Simulation summary

Calculations on amorphous HfxTi1−xO2 (x = 0.9)/1L-MoS2 with r2SCAN with hybrid band edges (remark: a learned potential made the glass; this method failed its lab check) yield an electron barrier of 1.972 eV and a hole barrier of 1.765 eV. Calculations on ZnO (000-1) contacted by ScRh3 with r2SCAN with HSE06 band edges (remark: this method failed its lab check) yield an electron barrier of -0.32 eV and a hole barrier of 2.82 eV. With r2SCAN+rVV10 with HSE06 band edges, we obtain for Fm-3m Rb2TeCl6 (100) with an I4/mmm WSi2 (001) overlayer (remark: this method failed a lab check: a barrier's change between two metals on one substrate) an electron barrier of 1.03 eV and a hole barrier of 2.05 eV. With r2SCAN with hybrid band edges, we obtain for amorphous Ga0.9Sc0.1O1.5/4H-SiC (remark: a learned potential made the glass; this method failed a lab check: barrier for electrons) an electron barrier of -0.804 eV. With r2SCAN with HSE06 band edges, we obtain for GaSb (001) contacted by Pt2Si (remark: this method failed a lab check: a barrier's change between two contacts on one III–V crystal; this method failed a lab check: a barrier's change between two nitrides or other such compounds on Si or Ge) an electron barrier of 0.48 eV and a hole barrier of 0.05 eV. With r2SCAN+rVV10 with HSE06 band edges, we obtain for P4/nmm NaMgAs (001) with a Pm-3m Ti3AlN (100) overlayer (remark: this method failed a lab check: a barrier's change between two metals on one substrate) an electron barrier of 0.31 eV and a hole barrier of 1.45 eV. With r2SCAN with HSE06 band edges, we obtain for H-terminated diamond (110) contacted by VRh3 (remark: this method failed its lab check) an electron barrier of 4.85 eV and a hole barrier of 0.45 eV. With r2SCAN+rVV10 with HSE06 band edges, we obtain for the Sn (100)/Li3PO4 (110) interface an electron barrier of 4.75 eV.